Calculated properties

We ran HSE06 on r2SCAN geometries on an ordered alloy with Sc on 1 of 4 Al sites in AlN (space group P63mc) (wurtzite structure, neutral Al3ScN4 cell of symmetry P3m1, Sc fills whole (0001) planes, in tension along [0001], other stresses relaxed) (remark: not checked against measurements; earlier instabilities weren't tested) and found that its ideal tensile strength estimated at the r2SCAN peak strain is 35.6 GPa.
When interstitial O at the Σ7 (321)[-111] symmetric tilt grain boundary in bcc W (uniaxial tensile strain along the GB normal at 0 K with fixed transverse dimensions, one oxygen atom per 0.38 nm² of GB, bicrystal of 60 sites, 5.5 Å wide at its narrowest, 13 Å between GBs) is calculated with r2SCAN (remark: not checked against measurements; usually a few % past an instability), the theoretical tensile strength (peak normal stress) is 28.4 GPa.
When Si (space group Fd-3m, #227) (uniaxial tension along [111] superimposed on a constant hydrostatic pressure of 4 GPa, other stress components relaxed, stress and strain relative to the hydrostatic state) is calculated with r2SCAN (remark: not checked against measurements), the theoretical tensile strength, taken at the first true-stress peak is 25.8 GPa and the critical engineering strain εc at peak tensile stress is 20 %.